With PET-MAD-S 1.6+D3(BJ) (machine-learned potential), we obtain for RbLi2F3 in I4/mmm a Hill shear modulus of 23.81 GPa, a Young's modulus (Voigt–Reuss–Hill average) of 62.21 GPa and a VRH Poisson's ratio of 0.307. With PET-OMat-S (machine-learned potential), we obtain for Cd5S3SeTe in R3m a Hill shear modulus of 15.47 GPa, a Young's modulus (Voigt–Reuss–Hill average) of 41.77 GPa, a C11 of 67.00 GPa, a C12 of 37.38 GPa, a C13 of 32.23 GPa and a C33 of 78.87 GPa. With PET-OMAD-S+D3(BJ) (machine-learned potential), we obtain for SrCaNBr in R-3m a Hill shear modulus of 38.75 GPa, a Young's modulus (Voigt–Reuss–Hill average) of 95.42 GPa, a C11 of 114.9 GPa, a C12 of 32.94 GPa, a C13 of 32.61 GPa and a C33 of 107.0 GPa. With MACE-MPA-0 (machine-learned potential), we obtain for Ca4YScS6 in C2/m a Hill shear modulus of 44.49 GPa, a Young's modulus (Voigt–Reuss–Hill average) of 108.5 GPa, a VRH Poisson's ratio of 0.219, a polycrystalline longitudinal elastic wave velocity v_l of 6.334 km/s, a transverse acoustic velocity v_T in polycrystalline form of 3.800 km/s and a Θ_D (elastic) of 447.6 K. With PET-OMAD-S (machine-learned potential), we obtain for W3NbSi8 in P4/mmm a Hill shear modulus of 152.6 GPa, a Young's modulus (Voigt–Reuss–Hill average) of 364.9 GPa, a C11 of 351.4 GPa, a C12 of 123.8 GPa, a C13 of 99.15 GPa and a C33 of 455.7 GPa. Calculations on RbCdPBr3Cl3 in P1 with PET-OMAD-S (machine-learned potential) yield a Hill shear modulus of 3.04 GPa, a Young's modulus (Voigt–Reuss–Hill average) of 7.66 GPa, a VRH Poisson's ratio of 0.258, a polycrystalline longitudinal elastic wave velocity v_l of 1.703 km/s, a transverse acoustic velocity v_T in polycrystalline form of 0.973 km/s and a Θ_D (elastic) of 100.3 K. With PET-OMat-S (machine-learned potential), we obtain for Sr3V2O6 in I4/mmm a Hill shear modulus of 34.08 GPa, a Young's modulus (Voigt–Reuss–Hill average) of 92.28 GPa, a C11 of 143.3 GPa, a C12 of 130.9 GPa, a C13 of 55.43 GPa and a C33 of 181.0 GPa. Calculations on K2AuH in R-3m with PBEsol yield a Hill shear modulus of 6.38 GPa, a Young's modulus (Voigt–Reuss–Hill average) of 16.47 GPa, a C11 of 17.49 GPa, a C12 of 8.32 GPa and a C13 of 10.59 GPa. Calculations on In6AlSb7 in R3m with PBEsol yield a Hill shear modulus of 21.37 GPa, a Young's modulus (Voigt–Reuss–Hill average) of 55.16 GPa, a C11 of 76.21 GPa, a C12 of 30.01 GPa, a C13 of 25.32 GPa and a C33 of 81.38 GPa. With MACE-MPA-0 (machine-learned potential), we obtain for MoAu6Zn in P4/mmm a Hill shear modulus of 23.98 GPa, a Young's modulus (Voigt–Reuss–Hill average) of 67.79 GPa, a C11 of 151.9 GPa, a C12 of 119.0 GPa, a C13 of 121.5 GPa and a C33 of 146.3 GPa. With MACE-MPA-0 (machine-learned potential), we obtain for Ca2ZnPAs in Cmc21 a Hill shear modulus of 29.41 GPa, a Young's modulus (Voigt–Reuss–Hill average) of 74.15 GPa, a max. Γ phonon freq. (computed cell) of 264.7 cm-1, a VRH Poisson's ratio of 0.261, a polycrystalline longitudinal elastic wave velocity v_l of 5.017 km/s and a transverse acoustic velocity v_T in polycrystalline form of 2.855 km/s. Calculations on Y2LaInO in P4/mmm with SevenNet-l3i5 (machine-learned potential) yield a Hill shear modulus of 28.63 GPa, a Young's modulus (Voigt–Reuss–Hill average) of 77.17 GPa, a C11 of 120.6 GPa, a C12 of 77.68 GPa, a C13 of 60.11 GPa and a C33 of 123.7 GPa.